Relaxed structures from a DFT study of amorphous Ru54Mo36N10; melt-quenched

They can include metastable forms, forms that only their symmetry keeps from distorting, and reference structures, such as a clean host or a free molecule. Many lattices were held, and may come from another functional. Learned potentials proposed many of the starting structures, and made any amorphous part.

A cell of the glass (50 Mo, 14 N and 76 Ru atoms), relaxed in PBEsol with its volume free:
140
Lattice="12.4142 0 0 0 12.4142 0 0 0 12.4142" pbc="T T T"
Ru 4.666 9.911 0.05
Mo 7.706 6.016 0.163
Ru 5.415 1.523 0.258
Mo 0.338 7.589 0.316
N 7.337 8.156 0.334
N 8.547 4.144 0.373
Ru 7.093 10.096 0.863
Mo 2.57 11.171 0.871
Mo 8.283 0.517 0.967
N 2.1 7.084 1.034
Ru 0.043 10.351 1.012
Ru 2.97 1.492 1.063
N 7.168 2.144 1.108
Ru 10.021 2.933 1.15
Ru 0.12 2.41 1.253
Mo 10.948 0.36 1.377
Mo 5.636 7.666 1.438
Mo 11.963 5.244 1.61
Ru 4.722 3.527 1.725
Mo 1.974 3.86 1.717
Mo 3.629 5.971 1.678
Ru 4.94 11.912 1.659
Mo 9.765 10.411 1.815
N 10.284 6.343 1.884
Mo 8.851 7.798 1.933
Ru 3.126 8.74 1.97
Mo 7.448 3.949 2.107
N 7.151 6.258 2.107
Mo 11.329 8.072 2.494
N 1.194 10.866 2.649
Ru 6.306 1.531 2.809
Mo 0.979 0.489 2.861
Mo 7.452 11.356 2.893
Ru 1.375 6.654 2.963
Ru 5.286 9.666 2.985
Ru 9.731 4.767 3.1
Ru 5.593 5.625 3.137
Mo 3.717 1.614 3.408
Mo 11.03 2.373 3.481
Ru 11.649 10.829 3.457
Mo 3.097 11.198 3.477
Ru 7.102 7.641 3.704
Ru 9.7 0.087 3.757
Ru 3.256 4.387 3.811
Ru 8.53 2.486 3.942
Ru 1.371 9.249 3.875
Mo 4.033 7.63 4.1
Ru 0.203 4.542 4.154
Ru 9.254 9.593 4.232
Ru 5.405 11.987 4.252
Ru 1.397 2.409 4.445
Ru 5.578 3.43 4.359
Ru 9.49 6.99 4.517
N 0.894 7.421 4.775
Mo 7.597 5.117 4.938
Ru 11.551 8.567 4.991
Ru 12.051 0.398 5.103
Mo 6.653 9.687 5.124
Ru 3.853 9.822 5.36
Ru 7.865 11.837 5.39
Mo 10.168 4.472 5.461
Mo 2.23 5.94 5.451
Mo 6.453 1.537 5.617
Ru 5.036 5.808 5.569
Ru 3.593 0.382 5.847
Mo 3.546 3.029 6.009
Ru 1.533 11.317 6.048
Mo 11.996 6.365 6.136
Ru 7.405 7.402 6.191
Ru 11.474 2.579 6.272
Ru 9.763 0.555 6.436
Mo 1.429 8.764 6.403
Ru 8.519 2.832 6.517
Mo 10.981 10.471 6.474
Ru 1.469 1.534 6.805
Ru 1.141 4.06 6.82
Ru 6.112 3.917 6.948
Ru 3.602 7.563 6.912
Mo 5.547 11.515 6.903
N 10.344 5.784 7.041
Ru 9.794 7.972 6.999
Ru 5.69 8.983 7.247
Ru 8.57 10.253 7.209
Mo 8.46 5.376 7.612
Ru 11.886 0.304 7.705
Ru 3.587 4.932 7.662
Ru 3.337 10.117 7.832
Mo 4.988 1.724 7.885
Ru 1.335 6.374 7.914
Ru 5.789 6.371 8.009
Mo 7.525 0.553 8.144
Ru 2.726 0.011 8.3
Ru 12.046 8.326 8.252
Ru 10.055 2.106 8.536
Mo 0.629 10.607 8.504
Mo 11.255 4.826 8.682
Ru 7.652 8.16 8.683
N 4.257 7.639 8.832
Ru 2.823 2.544 8.928
Mo 0.162 2.6 8.917
N 9.415 3.983 8.936
Mo 7.551 3.134 9.007
Mo 9.729 11.928 8.978
Mo 2.293 8.265 9.23
Ru 5.009 11.801 9.341
Ru 5.21 4.032 9.444
Ru 9.925 7.002 9.428
Ru 7.304 10.537 9.449
Ru 10.267 9.562 9.626
Mo 1.788 4.705 9.688
Mo 4.976 9.284 9.802
Ru 0.857 0.398 9.959
Mo 7.132 5.686 10.023
Ru 3.837 6.151 10.049
Ru 5.885 1.603 10.224
Ru 0.034 6.576 10.272
Mo 2.655 10.587 10.574
Ru 8.441 1.148 10.656
Ru 0.285 9.209 10.725
N 9.014 5.885 10.809
Mo 3.365 0.597 10.984
Mo 9.45 3.832 10.957
Mo 8.459 8.356 11.065
Mo 11.186 1.672 11.211
Mo 11.429 11.364 11.203
Ru 5.918 7.718 11.294
Ru 1.507 2.647 11.399
Mo 3.93 3.249 11.533
Ru 8.817 11 11.483
Mo 11.952 4.311 11.581
Ru 6.324 11.754 11.565
Ru 6.811 3.545 11.834
Mo 3.056 8.006 11.846
N 9.84 0.294 11.999
Ru 1.878 5.408 12.109
Ru 5.01 5.443 12.106
N 1.722 9.597 12.149
Ru 10.34 6.437 12.194
Ru 10.537 9.001 12.293
Ru 0.858 0.362 12.41

A cell of the glass (50 Mo, 14 N and 76 Ru atoms), relaxed in PBEsol with its volume free:
140
Lattice="12.396 0 0 0 12.396 0 0 0 12.396" pbc="T T T"
Mo 9.411 4.728 0.165
Ru 8.568 9.326 0.233
Ru 0.601 10.876 0.191
Ru 3.27 10.777 0.261
Ru 6.114 10.884 0.262
Ru 5.739 5.561 0.43
Ru 2.354 2.775 0.493
Ru 10.174 7.21 0.539
Ru 11.897 4.962 0.568
Ru 1.909 6.558 0.593
Mo 8.687 11.895 0.649
Ru 9.767 2.107 0.815
Ru 6.42 8.073 0.898
Mo 4.121 0.577 1.009
Ru 11.151 12.273 1.285
N 7.791 1.288 1.425
Ru 11.036 9.459 1.389
Mo 1.881 8.953 1.505
Mo 12.162 2.464 1.642
Ru 4.92 2.919 1.581
Mo 7.457 3.332 1.586
Mo 1.579 0.307 1.8
Ru 3.238 4.792 1.773
Mo 7.9 6.08 1.904
Ru 4.183 7.247 2.081
Ru 12.313 7.241 2.108
Ru 4.759 9.821 2.201
Ru 6.283 0.129 2.368
Mo 7.328 10.191 2.451
Ru 8.942 8.215 2.588
Ru 10.356 5.606 2.726
Ru 0.51 4.703 2.816
Ru 0.269 10.78 2.877
Mo 5.672 5.226 2.981
Mo 2.201 2.604 3.054
Ru 9.801 10.888 3.142
Mo 8.688 0.99 3.238
Ru 10.275 3.077 3.329
Mo 2.886 10.939 3.292
Ru 4.164 1.024 3.539
Ru 6.195 7.987 3.457
Mo 2.325 6.37 3.551
Ru 11.237 0.551 3.695
Ru 6.315 2.406 3.794
Ru 8.214 4.451 3.926
Ru 4.088 3.847 4.206
Mo 10.855 8.728 4.217
Mo 1.091 8.764 4.18
Ru 3.675 8.612 4.487
Ru 1.293 0.207 4.609
Mo 0.105 2.542 4.637
Ru 12.235 6.364 4.627
Mo 5.477 10.494 4.585
Mo 8.185 9.492 4.854
Ru 9.579 6.658 4.97
Ru 6.746 0.14 5.067
Mo 7.145 6.432 5.064
Ru 1.706 4.415 5.156
Ru 4.473 6.172 5.249
Ru 11.658 10.926 5.2
Mo 8.34 2.402 5.467
Mo 10.709 4.339 5.458
Ru 9.242 12.045 5.477
Ru 2.919 2.065 5.632
Ru 3.707 12.082 5.569
Ru 6.244 4.157 5.678
Ru 1.925 10.353 5.904
N 3.163 7.462 6.018
Ru 5.914 8.434 5.983
N 10.371 8.02 6.204
Mo 5.357 1.836 6.474
Mo 11.657 0.815 6.582
Mo 1.605 6.448 6.623
Ru 12.32 8.416 6.561
N 11.798 3.114 6.693
Ru 3.821 4.228 6.801
Mo 8.665 4.956 6.863
Ru 8.285 7.839 7.017
Ru 4.077 9.752 6.991
Mo 9.975 9.85 6.961
Ru 7.378 10.398 7.03
Ru 1.739 0.417 7.209
N 9.744 0.557 7.219
Mo 1.353 2.892 7.439
Ru 9.963 2.586 7.516
Ru 6.09 5.831 7.584
Mo 0.152 10.856 7.635
Mo 7.757 0.64 7.658
Mo 10.545 6.581 7.684
Mo 5.226 11.807 7.659
Mo 4 7.186 7.895
Ru 7.172 3.338 8
Ru 1.885 8.843 8.278
Mo 11.891 4.387 8.514
Ru 6.383 8.341 8.5
N 8.781 10.41 8.53
N 3.005 3.399 8.594
Ru 3.603 1.43 8.833
Ru 2.31 5.263 8.794
Ru 10.302 11.85 8.818
Mo 2.682 11.263 8.857
Ru 0.293 6.904 8.95
Ru 12.109 1.543 9.149
Mo 4.894 3.889 9.196
Ru 11.705 9.245 9.227
N 6.554 12.199 9.152
Ru 9.304 4.355 9.297
Mo 7.886 6.379 9.278
Ru 9.063 8.645 9.626
Ru 4.151 9.253 9.585
Ru 6.164 1.748 9.672
Mo 8.85 1.867 9.846
Ru 0.174 11.576 10.081
Mo 7.957 11.129 10.227
Mo 1.742 3.018 10.316
Ru 5.254 6.661 10.282
Ru 2.462 7.22 10.415
Mo 4.969 11.846 10.425
Mo 10.585 6.257 10.49
Ru 1.864 9.692 10.747
Ru 0.76 5.377 10.86
Mo 6.511 8.991 10.875
Mo 11.168 3.255 10.961
Mo 7.222 3.873 11.003
N 5.362 4.823 10.962
Mo 2.445 0.277 11.053
Mo 10.455 0.356 11.211
N 10.473 8.171 11.159
N 8.316 0.42 11.258
Ru 4.231 2.117 11.309
Ru 10.704 10.23 11.366
N 9.155 3.029 11.507
Ru 3.401 4.85 11.461
N 4.718 9.97 11.457
Ru 7.848 6.709 11.665
Mo 0.082 8.074 11.653
Ru 0.326 1.176 11.861
Mo 6.535 1.183 12.174
N 0.495 3.238 12.158
Mo 4.028 8.143 12.183

A cell of the glass (50 Mo, 14 N and 76 Ru atoms), relaxed in PBEsol with its volume free:
140
Lattice="12.3948 0 0 0 12.3948 0 0 0 12.3948" pbc="T T T"
Ru 2.465 5.819 0.015
N 4.901 1.924 0.226
Ru 3.15 3.341 0.323
Ru 6.377 7.959 0.357
Ru 11.344 0.209 0.472
Ru 6.877 2.061 0.8
Ru 9.103 5.948 0.866
Ru 4.971 10.116 0.896
N 3 10.381 0.907
Ru 0.276 6.73 0.951
Ru 8.685 8.671 1
Mo 7.643 10.977 0.983
N 9.512 11.786 1.04
Ru 12.134 9.231 1.104
Mo 6.884 4.783 1.164
Mo 1.331 11.597 1.194
Mo 1.081 1.815 1.251
Mo 2.181 8.631 1.347
Ru 0.895 4.268 1.372
Ru 3.617 1.062 1.503
Ru 10.468 2.772 1.695
Ru 4.42 4.79 1.994
Mo 4.763 7.267 2.063
Ru 5.859 12.193 2.434
Ru 8.657 0.591 2.539
Mo 10.335 7.685 2.455
Mo 10.203 10.524 2.491
Mo 2.34 6.017 2.704
Ru 7.419 6.906 2.697
Ru 6.593 9.344 2.744
Ru 3.347 11.15 2.749
Ru 11.48 5.272 2.798
Mo 11.603 0.705 2.881
Ru 5.328 2.525 2.93
Ru 7.927 2.95 2.893
Ru 2.733 3.061 3.075
Mo 9.099 5.028 3.31
Ru 0.235 7.66 3.301
Mo 0.615 10.354 3.476
Ru 0.122 3.011 3.622
N 4.87 8.567 3.585
Ru 2.781 8.572 3.68
Ru 1.498 0.534 3.797
Ru 6.317 4.826 3.858
Ru 10.004 2.283 4.243
Mo 8.744 8.686 4.241
Mo 7.877 11.056 4.18
Mo 3.947 0.817 4.259
Mo 6.715 1.083 4.573
Ru 10.414 11.979 4.636
Ru 3.721 5.094 4.69
Mo 0.947 5.382 4.821
N 2.524 6.803 4.78
Mo 4.972 10.177 4.844
Mo 5.666 7.238 4.884
Ru 11.165 9.451 4.925
Ru 10.764 6.802 4.969
Ru 2.559 10.829 5.104
Ru 8.057 6.38 5.278
Mo 10.826 4.397 5.394
N 5.277 12.192 5.4
Mo 8.024 3.45 5.515
Mo 2.388 3.035 5.586
Ru 5.227 3.055 5.633
Mo 0.929 7.949 5.738
Mo 12.127 1.639 5.801
Ru 8.684 0.789 5.942
Ru 0.166 11.508 5.892
N 4.829 5.962 6.189
Ru 3.335 8.383 6.181
Ru 6.981 8.884 6.256
N 11.437 8.005 6.499
Ru 9.099 10.539 6.534
Mo 2.145 0.507 6.609
Ru 6.704 11.478 6.604
Mo 4.666 0.983 6.918
Mo 6.473 4.94 6.893
N 1.119 2.266 7.14
Ru 10.017 2.743 7.145
Mo 9.464 8.046 7.069
Mo 0.18 4.094 7.294
Ru 3.92 4.539 7.447
Ru 9.165 5.254 7.36
Ru 1.857 5.894 7.411
Mo 10.685 0.08 7.503
Ru 11.703 9.756 7.522
Ru 2.025 10.228 7.455
Ru 4.852 9.848 7.554
Ru 7.371 2.133 7.73
Ru 11.543 6.372 7.718
Mo 4.742 7.277 7.77
Ru 7.338 7.071 8.194
Ru 8.409 12.249 8.433
Mo 2.628 2.47 8.485
Ru 1.446 8.06 8.494
Ru 7.466 9.747 8.622
Ru 0.447 11.896 8.559
Mo 5.392 2.918 8.86
N 4.215 1.198 8.958
Mo 12.253 2.031 9.014
Mo 2.952 11.955 9.094
Mo 5.87 12.28 9.165
Mo 7.986 4.206 9.276
Mo 9.903 10.004 9.298
N 4.59 10.711 9.299
Ru 9.484 2.005 9.519
Mo 10.746 4.29 9.482
Ru 5.618 5.33 9.484
Mo 9.546 6.781 9.562
Ru 11.651 8.155 9.645
Mo 0.719 5.688 9.841
Ru 3.234 6.661 9.802
Mo 3.235 9.3 9.768
Ru 5.839 7.792 10.118
N 1.616 2.082 10.199
Ru 10.685 12.26 10.162
Ru 3.426 4.256 10.318
Ru 7.178 1.604 10.499
Mo 0.548 10.311 10.469
N 11.171 6.042 10.638
Ru 8.282 8.57 10.85
Ru 7.918 11.378 10.765
Mo 5.728 10.079 10.916
Mo 3.701 1.556 10.963
Mo 0.845 0.486 11.085
Ru 7.523 5.999 11.147
Ru 1.276 7.877 11.195
Ru 1.047 3.661 11.263
Ru 5.659 3.505 11.422
Ru 11.119 2.362 11.483
Ru 3.188 11.471 11.646
Ru 8.737 3.617 11.773
Ru 5.024 5.937 11.926
Ru 3.815 8.121 11.927
Ru 10.713 7.651 11.979
Mo 10.181 10.287 11.965
Mo 5.653 0.007 12.136
Mo 8.986 0.994 12.202
Mo 11.169 4.813 12.301
N 12.267 10.883 12.268
